* WSeTe in P63mc, -0.75% biaxial strain in the (0001) plane: r2SCAN+D3(BJ) strain energy 1.600 meV atom⁻¹, direction-averaged in-plane stress σ_ip (positive for tension) -1.519 GPa